{"compound": "thermal ALD of Rh on Rh(211) from Rh(CH2CHCH2)3, then O2, then H2", "system": "doses: 10 Pa for 2 s then 100 Pa for 10 s then 100 Pa for 10 s, with 5 s purges", "method": "a mean-field microkinetic model on RPBE//rev-vdW-DF2 (worse than guessing on published processes)", "remark": "this model missed its lab check; every site acts as a step edge in the model; the precursor already loosens a ligand as it lands; the model has no sink for the precursor's carbon, so any that stays limits growth; saturation is unsure, as dense layers rebuild the surface; no growth of Rh; that may be false, as this functional puts deposition too far uphill", "net Rh growth per cycle (100 °C) [atoms/nm²]": 0.030}